Simulation summary

Compound & Case & Functional & Remark & Result \\
\hline
ZnO & fluorine dopant on an oxygen site paired with a lithium dopant on a zinc site, charge 0, atom: O with 1 Li at 1.93 Å and 3 Zn at 1.93 to 1.94 Å, 1.9 Å from the defect & DFT-r2SCAN & - & net Bader charge on O in the ground state -1.30 e; change in O Bader charge relative to the perfect crystal -0.03 e \\
gas-phase ion-pair formation e⁻ + HfCl3(SMe) → HfCl3⁺ + SMe⁻ + e⁻ & - & ωB97M-V//ωB97X-D3(BJ) & not checked against measurements & 0 K thermochemical threshold energy 9.84 eV \\
O-terminated TiN(111) (1 ML of O on the sites of the next N layer, with H on one third of the O atoms) & O atom (in HO2; bonded to O, and to Ti of the surface) of reacted O2 (turned into HO2 (with H from the slab, on Ti)), coverage 1.08 per nm² & RPBE ΔSCF on r2SCAN+rVV10 geometries & its lab check passed, but had no case like this; an idealized termination; other products may be lower & BE(O 1s) relative to the Fermi edge with single-line experimental calibration 531.62 eV \\
gaseous TaCl5(py) & name: pentachloro(pyridine)tantalum & ωB97M-V without VV10//ωB97X-D3(BJ) & not checked against measurements & static electronic polarizability (α$_{xx}$ + α$_{yy}$ + α$_{zz}$)/3 26.9 Å³ \\
gas-phase dissociative electron attachment e⁻ + SnMe(OH)3 → Sn(OH)3 + CH3⁻ & - & CCSD(T)//ωB97X-D3(BJ) & not checked against measurements & 0 K thermochemical threshold energy 2.94 eV \\
a-In–Ga–Zn–O with cation ratio In:Ga:Zn = 1:3:2 & O atom (bonded to 2 In and 1 Ga at 1.83 to 2.20 Å), defect-free, quenched sample 7 & DFT-r2SCAN & such values missed their lab check; a learned potential made the glass & C_Q(¹⁷O) 4.62 MHz; electric field gradient asymmetry parameter 0.73 \\
L12 AlZr$_{3}$ & - & RPBE & not checked against measurements & (ħω_p)² 12.8 eV² \\
amorphous ternary oxide containing indium and zinc in a mole ratio of 1 to 3 & O atom (of those within 4 Å) whose 1s level changes most at an O vacancy (charge 0) & LAK on r2SCAN geometries & such values missed their lab check; a learned potential made the glass; most sites may ionize in a larger cell; some sites aren't minima in HSE06; some sites include a lasting rearrangement of the glass & size of the quadrupole coupling C_Q of ¹⁷O (mean over the 3 sites where it's bonded to 4 Zn) 2.22 MHz \\
gas-phase dissociative ionization e⁻ + GaF3(thf) → GaF3 + THF⁺ + 2 e⁻ & thf: tetrahydrofuran & r2SCAN-D4//ωB97X-D3(BJ) & not checked against measurements & 0 K thermochemical threshold energy 10.38 eV \\
H impurity in the Σ5 (001) twist GB of fcc Rh & one solute atom per 0.72 nm² & DFT-PBEsol & only its sign in r2SCAN was checked against measurements & Rice-Wang strengthening energy per solute atom (positive = strengthening, negative = embrittling), solute in its most stable site on either fracture surface -0.51 eV \\
near-surface diffusion of atomic N into the Cu(111) slab & 2.0 N atoms/nm², from its most stable site on the surface to that up to 2.15 Å deep & r2SCAN+rVV10 on rescaled rev-vdW-DF2 geometries & - & zero-point-exclusive overall barrier height 0.76 eV \\
bare NiSi(010), in the setting Pnma, whose b is the shortest axis & surface Si atom (bonded to 4 Ni and Si, and to Pt of the adsorbate; 0.2 Å above the adsorbate-free surface's top heavy atom) beside intact adsorbed Pt(MeCp)Me3, coverage 0.89 per nm² & r2SCAN+rVV10 & the thin slab distorts; the surface is metastable, as it has a lower form; partly dissociated, with a bond stretched by over 18%; at best metastable, as a reacted form is lower & min. Si-Ni bond distance 2.27 Å; maximum Si–Ni bond length 2.48 Å; d(Si–Si) 2.49 Å; silicon–platinum bond distance to the adsorbate 2.47 Å \\
short-circuited metal-insulator-metal stack (metal: Pt(111), insulator: wurtzite Al$_{0.67}$Sc$_{0.33}$N(0001)) & 8 cation planes thick, ordered alloy with zigzag chains of the rarer cation, fcc Pt strained to fit the film, abrupt single-domain model, with 1/3 H added for each outermost cation at its top interface, polarized toward the top interface & PBEsol on r2SCAN+rVV10 geometries & the same calculation in HSE06 missed its lab check & conduction-band offset from the electrode Fermi level (P away from the interface) 1.56 eV; n-type SBH (polarization into the interface) 1.81 eV; Φ$_{p}$ (P pointing away from the interface) 1.30 eV; hole Schottky barrier height with polarization pointing toward the interface 1.05 eV \\
HfO$_{2}$ in the tetragonal P42/nmc structure with Gd replacing 6.25% of the cations, charge-balanced by vacancies on 1.56% of the O sites & clamped to the polar phase's (001) plane at -3% biaxial strain, in its own lowest orientation, one quasi-random Hf30Gd2O63 cell & r2SCAN+rVV10 & - & mean Born effective charge on Gd atoms 4.03 e; mean Born effective charge on Hf atoms 5.26 e; mean Born effective charge on O atoms -2.63 e \\
Al–ligand bond cleavage on Al-terminated Al$_{3}$Ta(110) (Al(N(CH$_{3}$)$_{2}$)Br* → AlBr* + N(CH$_{3}$)$_{2}$*) & - & harmonic transition-state theory on optB88-vdW//rev-vdW-DF2 & the same calculation in rev-vdW-DF2 missed its lab check on barriers & log10 of the rate constant of the forward reaction in s⁻¹ at 200 °C 1.3; log10 of the rate constant of the forward reaction in s⁻¹ at 300 °C 3.4; log10 of the rate constant of the forward reaction in s⁻¹ at 400 °C 4.9 \\
gas-phase dissociative electron attachment e⁻ + GeMeI → GeI⁻ + CH3 & - & PBE0-D3(BJ)//ωB97X-D3(BJ) & not checked against measurements & 0 K thermochemical threshold energy 1.04 eV \\